Relaxed structures from a DFT study of interstitial N near the interface of amorphous SiO2 on amorphous InGaZnO4

They can include metastable forms and reference structures, such as a clean host or a free molecule. Learned potentials proposed many of the starting structures, and made any amorphous part.

A periodic cell (Ga40In40NO300Si70Zn40, net moment 1 μB), relaxed in HSE06:
491
Lattice="11 11 0 -11 11 0 0 0 26.3236" pbc="T T T"
Si -1.694 10.054 0.085
Si 9.325 10.109 0.087
O -3.389 9.953 0.155
O 7.639 10 0.171
Zn 0.339 5.947 0.264
O -1.243 11.532 0.351
O 9.764 11.584 0.391
O -4.248 12.898 0.4
O 6.691 12.914 0.397
O 1.521 7.576 0.472
O -6.287 14.769 0.542
O 1.534 18.51 0.498
Zn -2.11 13.151 0.567
Zn 8.8 13.161 0.585
O 4.611 14.749 0.563
Zn 0.443 16.803 0.587
O 2.22 2.525 0.737
Ga -4.719 11.16 0.703
Ga 6.286 11.174 0.73
O 2.143 13.52 0.711
O -1.558 6.166 0.824
O -8.865 10.484 0.814
O 2.235 10.509 0.801
In -5.665 5.808 0.883
In 5.459 5.837 0.901
O -1.46 17.07 0.963
O -4.443 7.487 1.103
O 6.691 7.496 1.102
O -1.039 9.05 1.204
O -0.991 20.077 1.164
N 0.664 4.693 1.764
In -2.471 7.62 1.836
In -2.344 18.614 1.886
Ga 0.923 19.728 1.913
Zn 3.316 3.767 1.973
Ga 0.904 8.637 1.969
Zn 2.984 14.864 1.983
O -2.119 3.178 2.214
In -9.112 12.03 2.205
In 1.915 11.999 2.189
O -1.933 14.219 2.164
O 1.047 15.737 2.194
O 1.744 4.956 2.519
O -4.94 10.778 2.464
O 6.046 10.77 2.483
O 4.503 5.422 2.696
Zn -6.367 9.369 2.732
O 4.309 16.406 2.668
Ga -0.476 3.576 2.84
O -8.301 8.449 2.835
Zn 4.626 9.363 2.765
O 2.725 8.429 2.852
Ga -0.299 14.595 2.865
O -0.02 7.412 3.126
O 0.756 10.21 3.113
O -10.251 10.261 3.127
O -0.047 18.488 3.087
O -4.985 13.827 3.206
O 5.929 13.818 3.207
O 0.398 2.025 3.295
O -7.472 10.902 3.344
O 0.416 12.967 3.274
O 3.508 10.913 3.364
O -7.835 13.458 3.442
Zn -3.121 13.464 3.441
O 3.089 13.517 3.447
Zn 7.773 13.434 3.542
O -2.86 8.531 3.649
Zn 3.683 6.938 3.716
O 8.179 8.545 3.672
Zn 3.655 17.988 3.749
Ga -5.336 15.512 3.846
Ga 5.534 15.505 3.794
O -3.998 5.597 3.948
Zn -3.589 10.294 3.851
Zn 7.395 10.28 3.878
Zn 0.799 16.908 3.904
In -5.964 12.184 4.019
In 5.012 12.174 4.04
O -3.887 16.617 3.957
Zn 0.792 5.911 4.15
Ga -8.754 9.842 4.15
Ga 2.242 9.817 4.157
O -2.44 11.828 4.242
O -5.866 8.201 4.274
O 5.156 8.189 4.285
O 8.548 11.805 4.286
O -0.649 4.505 4.496
O -0.612 15.502 4.509
In -0.355 0.624 4.657
In -0.356 11.608 4.652
In -1.061 8.164 4.755
In -1.035 19.178 4.794
Zn -4.166 7.383 4.874
Zn 6.863 7.394 4.885
O 2.417 17.131 4.942
O 2.5 6.189 5.032
Ga -8.421 13.211 5.186
Ga 2.552 13.194 5.188
O -4.832 10.875 5.266
O 6.142 10.866 5.281
In -2.599 4.927 5.39
O -9.256 11.574 5.39
O 1.725 11.557 5.403
In -2.537 15.939 5.407
O -6.198 15.57 5.476
O 4.754 15.567 5.464
O 7.295 14.143 5.593
O -3.683 14.172 5.607
O -8.368 9.018 5.711
O 2.646 9.027 5.73
O -0.462 9.826 5.71
O -0.423 20.847 5.74
O -2.384 6.941 5.827
O -6.729 12.875 5.913
O 4.248 12.873 5.922
O -2.377 17.963 5.871
Zn -5.944 9.311 5.979
Zn 5.044 9.291 5.993
O 0.225 7 6.085
O 0.204 18.019 6.11
O 1.885 3.582 6.241
O -0.882 1.856 6.32
Zn -0.113 3.64 6.344
Ga 3.203 4.978 6.338
O -0.886 12.853 6.31
O 1.876 14.555 6.276
Ga 3.149 15.979 6.293
In 7.942 12.244 6.388
In -3.06 12.253 6.359
Zn -0.112 14.642 6.359
Ga 1.942 7.518 6.538
Ga 1.903 18.533 6.528
Ga 5.636 14.511 6.748
Ga -5.323 14.514 6.758
O -4.755 7.946 6.96
O 6.239 7.942 6.984
In -9.008 10.491 7.245
O -1.538 4.778 7.28
In 2.003 10.484 7.261
O -1.526 15.784 7.309
O 3.03 6.375 7.511
Ga -0.976 6.623 7.486
O -2.817 10.516 7.455
O 8.18 10.503 7.466
O 3.007 17.381 7.453
Ga -0.979 17.639 7.513
Zn -0.952 9.823 7.591
O -6.749 10.149 7.568
O 4.253 10.143 7.59
Ga -6.494 11.97 7.65
O -4.859 12.826 7.612
O 6.13 12.83 7.615
Zn -0.954 20.827 7.614
O -4.399 4.901 7.667
Ga 4.505 11.962 7.663
O -4.403 15.906 7.705
Ga 7.535 8.841 7.915
Ga -3.463 8.852 7.893
O -6.997 14.879 7.912
O 4.001 14.888 7.912
O -1.772 8.121 8.243
O 1.594 8.617 8.186
O -8.257 12.262 8.168
O 2.743 12.257 8.186
O 1.599 19.627 8.186
Zn -0.637 12.65 8.349
O -1.77 19.13 8.29
Zn -0.631 1.657 8.355
Zn -5.293 6.622 8.391
Zn 5.689 6.625 8.408
Ga 2.403 3.016 8.478
O -10.678 10.983 8.462
O 0.316 10.975 8.451
O -2.509 13.228 8.455
O 8.488 13.223 8.452
Ga 2.398 14.018 8.464
Ga -3.035 4.023 8.606
Ga -3.028 15.026 8.623
O 0.569 3.261 8.738
O 0.563 14.254 8.744
O 0.367 6.167 8.775
O 0.376 17.167 8.788
In 2.292 6.972 9.426
Ga -4.192 12.481 9.406
Ga 6.801 12.485 9.415
In 2.299 17.972 9.406
O -6.637 7.637 9.502
O 4.357 7.643 9.533
O -4.147 9.121 9.597
O 6.851 9.123 9.617
Ga -0.213 4.688 9.653
In -6.248 9.619 9.709
In 4.755 9.621 9.733
O -5.974 11.713 9.679
O 5.024 11.716 9.691
Ga -0.211 15.684 9.658
Zn -6.164 15.091 9.846
Zn 4.827 15.084 9.835
O -2.047 4.886 9.925
O -4.374 14.298 9.941
O 6.624 14.305 9.933
O -2.043 15.89 9.941
Zn 0.92 9.645 9.994
Zn 0.928 20.647 9.995
O -7.875 14.011 10.264
O 3.117 14.016 10.26
O -4.697 6.129 10.43
O -4.702 17.125 10.446
O 3.501 5.554 10.585
O 3.498 16.559 10.573
O -8.136 10.119 10.754
O 2.855 10.122 10.758
O -3.339 11.718 10.84
O 7.665 11.721 10.841
In -2.656 9.694 10.905
In 8.35 9.689 10.915
O -0.697 10.346 10.86
O 10.308 10.344 10.865
In -7.833 12.115 11.019
In 3.152 12.12 11.014
O 1.386 7.996 11.103
O 1.393 18.993 11.099
Ga -3.059 5.83 11.216
Ga -3.061 16.834 11.229
O 0.538 4.969 11.321
Ga -6.21 6.731 11.316
Ga 4.787 6.734 11.331
O 0.538 15.968 11.326
O -1.221 2.496 11.446
O -1.228 13.495 11.447
Zn 2.371 4.279 11.532
Zn 2.372 15.285 11.53
O -2.011 7.259 11.68
O -2.017 18.269 11.685
In -3.254 13.647 11.821
In 7.752 13.648 11.82
Ga -0.403 0.887 11.866
Ga -0.409 11.887 11.864
O 1.295 1.577 11.999
O 1.288 12.578 12.003
O -6.245 8.478 12.066
O 4.755 8.486 12.076
In 0.136 6.901 12.357
O -5.271 13.495 12.361
O 5.735 13.498 12.36
In 0.136 17.902 12.352
Zn -0.424 3.832 12.618
O -3.386 4.625 12.574
Zn -0.428 14.831 12.617
O -3.391 15.624 12.582
In -8.296 8.905 12.735
In 2.702 8.912 12.739
O -3.424 9.476 12.816
O 7.578 9.484 12.827
O 4.58 5.707 13.085
O -7.377 12.132 13.084
O 3.62 12.138 13.078
O 4.58 16.704 13.074
O 2.203 6.854 13.388
O -1.063 11.032 13.428
O 9.942 11.035 13.431
O 2.204 17.852 13.389
O 2.47 4.167 13.463
Zn -2.485 7.892 13.534
Ga -5.238 9.189 13.53
Ga 5.76 9.197 13.539
O 2.471 15.166 13.462
Zn -2.485 18.897 13.544
Si -5.865 12.536 13.553
Si 5.131 12.542 13.55
O -0.757 16.491 13.649
O -0.738 5.487 13.661
O -0.593 8.374 13.707
O -5.058 11.127 13.667
O 5.939 11.134 13.676
O -0.59 19.374 13.708
O -9.621 10.115 13.766
O 1.374 10.117 13.769
Zn -3.081 11.189 13.768
Zn 7.92 11.195 13.774
Si 3.13 5.619 13.901
In -5.025 15.223 13.899
In 5.976 15.226 13.892
Si 3.134 16.618 13.898
In 1.924 2.06 14.004
O -2.758 13.087 14.011
In 1.921 13.062 14.007
O 8.245 13.093 14.012
O -0.124 2.681 14.149
Si -0.158 9.863 14.16
O -0.127 13.683 14.151
Si -0.153 20.863 14.16
O -4.327 7.769 14.418
O 6.67 7.776 14.426
O -6.905 9.216 14.518
O 4.088 9.221 14.52
O -5.855 13.54 14.789
O 5.132 13.549 14.784
Si -1.514 2.542 14.978
Si -1.518 13.54 14.978
Si -1.224 5.446 15.2
Si -1.234 16.444 15.19
O -2.329 6.635 15.414
O -2.335 17.635 15.418
O -1.887 4.017 15.544
O -4.628 5.307 15.521
O 3.423 5.639 15.49
O -1.899 15.017 15.537
O -4.637 16.312 15.525
O 3.437 16.637 15.485
Si -3.974 6.729 15.627
Si -3.981 17.733 15.633
O -0.637 10.011 15.718
O -0.631 21.011 15.719
O -8.879 12.995 15.973
O 2.101 12.988 15.979
O 0.045 5.692 16.148
Si -6.926 9.692 16.081
Si 4.065 9.688 16.085
O 0.047 16.683 16.125
O -1.26 1.538 16.213
O -1.263 12.538 16.215
O -5.615 10.613 16.279
O 5.384 10.597 16.285
O -8.241 10.504 16.517
O 2.75 10.5 16.522
O -3.102 10.782 16.472
O 7.901 10.78 16.464
Si -1.494 11.004 16.657
Si 9.51 11.004 16.655
Si 3.597 5.119 17.017
Si 3.601 16.125 17.017
O -4.317 7.39 17.055
O 6.673 7.391 17.062
O 4.242 8.45 17.088
O -6.741 8.46 17.092
Si -8.52 11.988 17.143
Si 2.468 11.983 17.15
O -6.607 14.739 17.073
O 4.386 14.739 17.084
Si -4.488 11.197 17.249
Si 6.516 11.192 17.244
O -4.686 12.792 17.42
O 6.309 12.787 17.401
O 2.1 4.959 17.636
Si 0.589 5.524 17.645
O 2.1 15.986 17.628
Si 0.578 16.522 17.625
Si -5.712 7.497 17.872
Si 5.275 7.496 17.875
Si -6.043 13.528 17.95
Si 4.955 13.518 17.944
O 4.462 6.113 17.964
O -7.21 12.414 18.014
O 3.785 12.407 18.009
O 4.472 17.116 17.96
O -1.079 10.759 18.188
O 9.922 10.769 18.187
O -9.723 11.911 18.217
O 1.272 11.906 18.235
O 0.581 7.012 18.289
O 0.528 18.008 18.273
O -0.403 4.57 18.504
O -0.4 15.543 18.47
O -4.536 10.53 18.721
O 6.479 10.535 18.72
Si -0.073 0.713 19.044
Si -0.084 11.703 19.054
O -0.894 2.085 19.272
O -5.249 8.075 19.321
O 5.736 8.085 19.32
O -0.917 13.071 19.278
O -5.667 14.097 19.426
O 5.34 14.061 19.427
O 2.607 8.147 19.6
O 2.564 19.134 19.57
Si 1.177 7.398 19.723
Si -0.658 14.583 19.742
Si 1.128 18.399 19.705
Si -0.676 3.595 19.76
Si -5.131 9.601 19.891
Si 5.875 9.61 19.889
O -6.658 9.95 20.318
O 4.357 9.986 20.328
O 3.098 15.011 20.398
O 3.081 3.933 20.472
O 0.181 8.394 20.511
O -10.731 11.044 20.462
O 0.245 11.031 20.476
O 1.333 17.044 20.548
O 0.146 19.409 20.495
O 1.407 6.045 20.559
O 0.598 3.575 20.738
O -1.95 4.093 20.653
O 0.644 14.531 20.68
Si -6.329 14.842 20.676
Si 4.668 14.819 20.663
O -1.887 15.127 20.668
Si -7.69 8.828 20.834
O 5.174 5.374 20.852
Si 3.335 8.862 20.863
O 5.244 16.32 20.868
Si 1.767 4.587 21.114
Si 1.766 15.591 21.07
O -4.267 9.794 21.232
O 6.746 9.778 21.228
Si 0.605 9.727 21.34
Si 0.6 20.733 21.324
O -6.998 7.634 21.696
O 4.052 7.7 21.75
O -8.828 9.588 21.691
O 2.182 9.619 21.703
Si -6.013 6.403 22.035
O -6.02 14.027 22.033
O 4.879 13.969 22.021
Si 4.995 6.427 22.06
Si -2.26 3.94 22.231
O -4.552 6.999 22.324
Si -2.165 14.989 22.254
O 6.484 6.934 22.372
O 7.451 14.02 22.486
O -3.441 14.052 22.512
O 1.923 4.758 22.707
O -0.174 9.787 22.732
O 1.932 15.736 22.661
O -0.174 20.824 22.716
O -2.11 8.009 22.817
Si -4.244 10.369 22.76
Si 6.76 10.358 22.755
O -4.891 11.847 22.85
O -2.114 19.059 22.829
O 6.04 11.802 22.862
O -0.953 3.352 22.972
O -2.553 5.389 22.959
Si -4.863 13.441 22.981
Si 6.041 13.4 22.98
O -0.834 14.448 22.986
O -2.443 16.433 22.989
O -2.665 10.57 23.106
O 8.334 10.625 23.079
Si -3.201 6.881 23.152
Si -3.154 17.893 23.192
O 4.367 5.613 23.341
O 4.368 16.595 23.324
Si -1.572 9.432 23.41
Si 9.427 9.489 23.399
O 6.129 9.325 23.796
O -4.944 9.38 23.8
Si 2.924 5.103 23.91
Si 2.907 16.105 23.876
Si -0.49 3.502 24.519
O -5.178 13.891 24.508
O 5.729 13.858 24.505
Si -0.422 14.465 24.555
O -3.531 6.926 24.746
O 2.33 17.407 24.666
O 0.723 2.49 24.848
O 2.983 3.745 24.803
O 2.363 6.383 24.754
O 0.746 13.382 24.799
O 2.944 14.763 24.796
O -3.434 17.921 24.797
O -0.248 5.067 24.918
O -1.324 9.346 24.996
O -1.315 20.431 24.983
O -8.197 9.133 25.065
O 2.872 9.132 25.054
O -8.066 11.966 25.09
O 3.018 11.982 25.08
O -0.095 15.954 25.153
O -1.849 14.2 25.312
Si 2.237 2.426 25.44
O -1.867 3.228 25.361
Si 2.25 13.407 25.418
In -2.401 5.294 25.541
In -4.87 8.467 25.59
In 6.206 8.491 25.621
In -2.274 16.301 25.602
Si 2.767 7.638 25.713
Si 2.715 18.618 25.674
Si -7.861 10.529 25.871
Si 3.211 10.536 25.851
O -6.738 7.297 26.146
Si -4.988 14.22 26.072
Si 5.902 14.211 26.072
O 4.31 7.319 26.212
O -4.197 4.571 26.26
O 4.821 10.347 26.267
O -6.249 10.359 26.306
O -4.083 15.568 26.299

A periodic cell (Ga40In40NO300Si70Zn40, charge -1), relaxed in HSE06:
491
Lattice="11 11 0 -11 11 0 0 0 26.3236" pbc="T T T"
O -4.125 4.547 0.038
Si 9.311 10.008 0.023
O -6.256 10.341 0.034
O 4.768 10.288 0.002
Si -1.698 10.077 0.095
O -3.386 9.976 0.184
O 7.624 9.953 0.161
O 9.854 11.457 0.169
O -1.246 11.547 0.406
O -4.276 12.888 0.397
O 6.58 12.895 0.433
O 1.541 7.492 0.521
O 4.613 14.834 0.53
O 1.579 18.503 0.532
Zn -1.487 2.202 0.588
Zn 0.472 5.709 0.614
Zn -2.154 13.151 0.568
O -6.379 14.701 0.553
Zn 0.437 16.83 0.583
Ga -4.737 11.158 0.73
Ga 6.282 11.162 0.704
O 2.169 13.497 0.71
N 1.813 2.619 0.774
O -8.873 10.393 0.848
O 2.157 10.457 0.814
O 0.42 3.007 0.923
In -5.584 5.818 0.94
In 5.375 5.786 0.902
O -1.428 6.002 1.033
O -1.474 17.054 0.99
O -4.282 7.438 1.113
O 6.65 7.436 1.091
O -1.006 9.041 1.156
O -1.011 20.04 1.16
In -2.315 7.567 1.927
Ga 0.918 8.705 1.924
Zn 3.028 14.879 1.947
In -2.392 18.608 1.868
Ga 0.961 19.77 1.908
Zn 2.965 3.905 1.986
O -1.81 3.168 2.22
In -9.058 12.022 2.211
In 1.916 12.008 2.193
O -1.917 14.223 2.155
O 1.066 15.747 2.177
O 1.215 4.951 2.35
O -4.971 10.796 2.491
O 6.055 10.763 2.471
O 4.357 5.42 2.677
Zn 4.615 9.386 2.734
O 4.34 16.426 2.698
Ga -0.103 3.605 2.777
Zn -6.409 9.418 2.765
O -8.289 8.497 2.881
O 2.702 8.46 2.856
Ga -0.289 14.62 2.852
O -0.085 7.529 3.116
O -10.26 10.321 3.122
O 0.748 10.265 3.116
O 0 18.518 3.087
O -4.951 13.849 3.197
O 6.019 13.844 3.217
O 0.46 13.02 3.314
Zn 7.876 13.449 3.309
O 3.514 10.935 3.354
O -7.507 10.968 3.379
Zn -3.106 13.482 3.438
O 3.143 13.535 3.417
O -7.731 13.582 3.449
O 0.69 2.119 3.615
Zn 3.659 6.981 3.742
O 8.161 8.546 3.652
O -2.847 8.565 3.672
Zn 7.423 10.305 3.845
Ga -5.437 15.506 3.803
Ga 5.568 15.516 3.815
Zn 3.665 18.011 3.769
O -3.97 5.622 3.915
Zn -3.61 10.313 3.856
O -3.974 16.616 3.935
Zn 0.821 16.925 3.877
Zn 0.781 5.974 3.997
In 5.044 12.201 4.005
In -5.977 12.254 4.039
Ga -8.787 9.892 4.206
Ga 2.234 9.854 4.161
O -2.439 11.841 4.238
O 8.568 11.851 4.213
O -5.853 8.229 4.281
O 5.136 8.219 4.272
O -0.605 4.528 4.481
O -0.636 15.539 4.484
In -0.36 0.64 4.677
In -0.358 11.636 4.65
In -1.07 8.21 4.814
In -1.046 19.164 4.768
Zn -4.156 7.394 4.869
Zn 6.837 7.398 4.858
O 2.419 17.142 4.947
O 2.445 6.183 4.999
Ga -8.535 13.214 5.087
Ga 2.557 13.21 5.147
In -2.534 4.923 5.306
O -4.839 10.923 5.279
O 6.183 10.904 5.264
O -9.249 11.52 5.446
O 1.733 11.571 5.387
In -2.58 15.948 5.374
O -6.225 15.594 5.47
O 4.767 15.591 5.472
O -3.703 14.183 5.626
O -8.361 9.005 5.728
O 2.625 9.033 5.723
O -0.442 9.873 5.745
O 7.287 14.21 5.652
O -0.466 20.843 5.708
O -2.397 6.936 5.828
O -2.403 17.961 5.833
O -6.815 12.886 5.91
O 4.243 12.871 5.883
Zn -5.944 9.33 5.981
Zn 5.062 9.327 5.971
O 0.199 7.043 6.108
O 0.187 18.027 6.111
O 1.865 14.563 6.232
O -0.912 1.867 6.323
O 1.869 3.556 6.275
Zn -0.127 3.655 6.283
Ga 3.159 4.972 6.308
In 7.912 12.278 6.337
O -0.898 12.883 6.299
Zn -0.123 14.672 6.317
Ga 3.147 15.975 6.294
In -3.082 12.264 6.355
Ga 1.918 7.525 6.527
Ga 1.892 18.526 6.522
Ga -5.348 14.544 6.756
Ga 5.67 14.56 6.759
O -4.764 7.965 6.962
O 6.232 7.963 6.962
In 1.985 10.497 7.246
O -1.557 4.786 7.28
In -8.992 10.485 7.289
O -1.548 15.797 7.288
O 8.168 10.537 7.441
O 2.999 6.371 7.486
Ga -0.996 6.623 7.492
O -2.826 10.529 7.456
O 2.982 17.373 7.461
Ga -0.994 17.642 7.507
Zn -0.961 9.844 7.62
O -6.744 10.167 7.573
O 4.256 10.166 7.558
Ga -6.522 11.996 7.608
Ga 4.492 11.99 7.619
O -4.89 12.848 7.609
O 6.112 12.854 7.611
Zn -0.967 20.848 7.583
O -4.441 4.936 7.744
O -4.415 15.928 7.704
Ga -3.471 8.864 7.89
Ga 7.527 8.872 7.882
O -7.005 14.89 7.907
O 3.979 14.889 7.899
O -1.782 8.134 8.247
O 1.603 8.638 8.198
O -8.257 12.25 8.246
O 2.738 12.264 8.171
O 1.589 19.624 8.2
Zn -0.65 1.67 8.342
Zn -0.645 12.675 8.326
O -1.786 19.146 8.258
Ga 2.384 3.021 8.444
Zn -5.295 6.65 8.409
Zn 5.7 6.643 8.397
O -2.525 13.234 8.444
O -10.698 10.988 8.456
O 0.314 11.003 8.456
O 8.471 13.238 8.455
Ga 2.392 14.019 8.469
Ga -3.024 4.045 8.588
Ga -3.035 15.035 8.601
O 0.562 14.267 8.737
O 0.558 3.255 8.757
O 0.355 6.178 8.784
O 0.353 17.181 8.796
In 2.291 6.974 9.412
Ga -4.211 12.49 9.402
Ga 6.796 12.501 9.397
In 2.294 17.973 9.408
O -6.645 7.651 9.508
O 4.36 7.652 9.512
O -4.152 9.126 9.597
O 6.843 9.137 9.588
Ga -0.214 4.689 9.652
In -6.25 9.633 9.708
In 4.745 9.636 9.689
O -5.971 11.716 9.701
O 5.019 11.724 9.687
Ga -0.215 15.689 9.657
Zn -6.179 15.091 9.825
Zn 4.831 15.098 9.811
O -2.048 4.888 9.933
O -4.381 14.31 9.934
O 6.619 14.313 9.942
O -2.049 15.878 9.935
Zn 0.935 9.649 9.986
Zn 0.911 20.638 9.989
O -7.885 14.034 10.252
O 3.12 14.02 10.258
O -4.692 17.148 10.442
O -4.693 6.157 10.454
O 3.501 5.572 10.58
O 3.503 16.564 10.573
O -8.148 10.12 10.748
O 2.862 10.126 10.755
O -3.328 11.728 10.828
O 7.656 11.731 10.832
In -2.652 9.698 10.889
In 8.336 9.708 10.884
O -0.689 10.338 10.856
O 10.299 10.34 10.862
In -7.845 12.124 10.973
In 3.178 12.122 11.011
O 1.395 7.997 11.104
O 1.391 18.991 11.104
Ga -3.056 5.837 11.222
Ga -3.058 16.833 11.221
O 0.539 4.972 11.322
Ga -6.213 6.738 11.326
Ga 4.791 6.742 11.319
O 0.543 15.964 11.324
O -1.224 2.495 11.448
O -1.214 13.493 11.445
Zn 2.374 4.289 11.526
Zn 2.38 15.286 11.529
O -2.003 7.265 11.677
O -2.002 18.254 11.68
In -3.243 13.66 11.799
In 7.748 13.664 11.8
Ga -0.405 0.887 11.854
Ga -0.397 11.883 11.852
O 1.293 1.572 11.99
O 1.301 12.572 12
O -6.25 8.483 12.074
O 4.754 8.48 12.081
In 0.138 6.9 12.348
O -5.25 13.498 12.363
O 5.74 13.497 12.37
In 0.137 17.895 12.351
Zn -0.419 3.827 12.614
O -3.386 4.631 12.58
Zn -0.415 14.824 12.619
O -3.384 15.626 12.578
In -8.3 8.913 12.723
In 2.706 8.908 12.731
O -3.427 9.481 12.799
O 7.574 9.481 12.797
O 4.585 5.704 13.078
O -7.372 12.135 13.051
O 3.631 12.133 13.082
O 4.579 16.705 13.083
O 2.207 6.853 13.39
O -1.054 11.03 13.419
O 9.944 11.033 13.424
O 2.204 17.853 13.392
O 2.473 4.167 13.46
Zn -2.482 7.902 13.525
Ga -5.239 9.194 13.531
Ga 5.766 9.194 13.533
Si -5.867 12.537 13.54
O 2.472 15.166 13.463
Zn -2.481 18.903 13.521
O -0.748 5.486 13.649
Si 5.14 12.538 13.559
O -0.589 8.372 13.705
O -5.06 11.128 13.675
O 5.948 11.129 13.681
Zn -3.079 11.199 13.723
Zn 7.926 11.202 13.731
O -0.744 16.48 13.654
O -0.589 19.372 13.703
O -9.62 10.115 13.769
O 1.381 10.112 13.771
Si 3.137 5.617 13.896
In -5.023 15.22 13.889
In 5.978 15.223 13.892
Si 3.132 16.619 13.902
In 1.933 2.052 13.989
O -2.753 13.086 14.003
In 1.928 13.055 14.001
O 8.251 13.093 14.008
O -0.116 2.678 14.149
Si -0.154 9.86 14.154
O -0.121 13.674 14.156
Si -0.154 20.861 14.154
O -4.311 7.781 14.422
O 6.696 7.784 14.426
O -6.902 9.212 14.523
O 4.103 9.219 14.526
O -5.876 13.541 14.778
O 5.143 13.543 14.793
Si -1.507 2.534 14.974
Si -1.516 13.53 14.975
Si -1.221 5.441 15.19
Si -1.225 16.431 15.193
O -2.323 6.628 15.422
O -2.319 17.625 15.428
O -1.878 4.011 15.543
O -4.631 5.316 15.517
O 3.437 5.639 15.484
O -1.897 15.006 15.537
O -4.629 16.315 15.513
O 3.429 16.637 15.492
Si -3.966 6.732 15.627
Si -3.963 17.731 15.629
O -0.638 10.006 15.711
O -0.639 21.002 15.711
O -8.887 12.975 15.964
O 2.121 12.988 15.974
O 0.064 5.689 16.12
Si -6.923 9.678 16.086
Si 4.081 9.691 16.088
O 0.057 16.653 16.131
O -1.256 1.528 16.21
O -1.27 12.527 16.213
O -5.609 10.591 16.296
O 5.39 10.611 16.295
O -8.239 10.489 16.521
O 2.764 10.499 16.523
O -3.099 10.76 16.506
O 7.904 10.776 16.495
Si -1.492 10.992 16.659
Si 9.513 10.995 16.657
Si 3.611 5.124 17.012
Si 3.606 16.12 17.019
O -4.314 7.39 17.058
O 6.689 7.388 17.06
O -6.747 8.442 17.094
O 4.263 8.457 17.097
Si -8.519 11.976 17.137
Si 2.485 11.984 17.145
O -6.6 14.739 17.073
O 4.395 14.736 17.075
Si -4.486 11.183 17.267
Si 6.519 11.197 17.263
O -4.683 12.782 17.412
O 6.319 12.793 17.425
O 2.113 4.974 17.629
Si 0.592 5.516 17.621
O 2.11 15.97 17.643
Si 0.586 16.5 17.633
Si -5.709 7.489 17.875
Si 5.295 7.496 17.877
Si -6.038 13.521 17.939
O 4.48 6.114 17.959
O -7.206 12.409 18
O 3.794 12.413 18.015
Si 4.961 13.528 17.953
O 4.481 17.105 17.967
O -1.056 10.744 18.184
O 9.946 10.738 18.18
O -9.708 11.895 18.227
O 1.287 11.907 18.226
O 0.548 6.998 18.28
O 0.532 17.99 18.271
O -0.394 4.535 18.451
O -0.388 15.525 18.485
O -4.547 10.537 18.75
O 6.468 10.54 18.739
Si -0.064 0.691 19.043
Si -0.062 11.689 19.048
O -0.902 2.056 19.241
O -5.25 8.071 19.324
O 5.754 8.082 19.325
O -0.894 13.053 19.283
O -5.663 14.076 19.42
O 5.33 14.091 19.431
O 2.579 8.127 19.585
O 2.563 19.102 19.583
Si -0.671 3.569 19.713
Si 1.148 7.38 19.714
Si 1.117 18.384 19.707
Si -0.639 14.561 19.756
Si -5.147 9.594 19.906
Si 5.863 9.608 19.901
O -6.68 9.934 20.32
O 4.332 9.959 20.313
O 3.092 3.944 20.458
O 1.376 6.022 20.542
O 0.161 8.378 20.513
O -10.735 11.036 20.474
O 0.276 11.013 20.463
O 3.126 15.067 20.472
O 0.134 19.409 20.473
O -1.939 4.08 20.594
O 1.297 17.038 20.568
O 0.617 3.534 20.673
O 0.669 14.518 20.692
Si -6.322 14.825 20.668
Si 4.702 14.845 20.693
O -1.881 15.08 20.675
O 5.205 5.348 20.84
Si -7.697 8.803 20.847
Si 3.318 8.829 20.848
O 5.311 16.336 20.901
Si 1.756 4.564 21.089
Si 1.761 15.602 21.11
Si 0.604 9.709 21.337
O -4.303 9.764 21.262
O 6.707 9.796 21.254
Si 0.587 20.716 21.327
O -6.991 7.622 21.713
O 4.031 7.658 21.72
O -8.842 9.561 21.699
O 2.176 9.579 21.707
Si 4.979 6.395 22.048
O -6.028 14.002 22.023
O 4.932 13.969 22.028
Si -6 6.399 22.078
Si -2.233 3.98 22.183
Si -2.181 14.936 22.257
O 6.449 6.928 22.391
O -4.578 7.017 22.471
O -3.45 13.985 22.51
O 7.506 14.029 22.47
O 1.892 4.73 22.682
O -0.176 9.803 22.725
O 1.885 15.765 22.704
O -0.193 20.773 22.718
O -2.521 5.438 22.844
O -2.132 8.054 22.825
Si -4.247 10.361 22.782
Si 6.746 10.358 22.789
O -2.136 18.991 22.755
O -0.896 3.478 22.922
O -4.943 11.816 22.869
O 6.086 11.828 22.922
Si -4.886 13.412 22.989
Si 6.1 13.432 23.005
O -0.846 14.419 23
O -2.492 16.377 22.969
O -2.663 10.619 23.062
O 8.33 10.559 23.102
Si -3.161 6.877 23.192
Si -3.173 17.842 23.178
O 4.339 5.567 23.308
O 4.349 16.554 23.322
Si -1.583 9.475 23.398
Si -1.595 20.396 23.378
O 6.08 9.335 23.82
Si 2.892 5.075 23.885
O -4.877 9.379 23.872
Si 2.906 16.064 23.904
Si -0.459 3.509 24.483
O -5.207 13.877 24.507
O 5.791 13.944 24.508
O 0.728 2.411 24.619
Si -0.445 14.463 24.573
O 2.348 6.359 24.718
O 2.954 3.715 24.778
O -3.385 6.869 24.807
O 0.712 13.368 24.835
O 2.944 14.684 24.761
O 2.387 17.348 24.759
O -3.437 17.89 24.785
O -1.345 9.418 24.982
O -1.376 20.225 24.959
O -0.144 5.001 25.088
O -8.167 9.104 25.077
O 2.819 9.086 25.072
O 2.971 11.918 25.095
O -8.048 11.976 25.22
O -0.124 15.952 25.165
O -1.858 3.185 25.278
O -1.883 14.201 25.316
Si 2.152 2.413 25.385
Si 2.231 13.36 25.418
In -4.753 8.426 25.636
In 6.174 8.448 25.622
In -2.322 16.279 25.649
In -2.298 5.241 25.698
Si 2.732 7.581 25.712
Si 2.776 18.596 25.723
Si -7.854 10.487 25.918
Si 3.167 10.478 25.877
Si -5.064 14.195 26.085
Si 5.931 14.222 26.102
O -6.668 7.316 26.201
O 4.288 7.271 26.181
O -4.153 15.545 26.314
